crystal; system; method; remark; E_coads (both molecules before reaction, negative when bound) [eV]
α-quartz SiO2(10-10) with 7.6 vicinal silanols per nm²; "etch step (*O)SiF3 + HF(g) + NH3(g) → *OH + NH3(g) + SiF4(g) (HF breaking the last Si-O back bond, with NH3 as the proton's relay; once the site has reacted with 2 HF), 1.31 nm² slab model"; HSE06-D3(BJ)//r²SCAN+rVV10 with a ωB97M-V cluster correction; "not checked against measurements; a proton is already shared or passed in the adsorbed state"; -1.61